Computed values

At the r²SCAN level, a (010) film of Mn2Rh3Ge (thickness t ≈ 13 Å (ordered-cell indices), Cr substitution at the outermost Mn sites) shows a net magnetic moment μ of 1.4 μB/atom.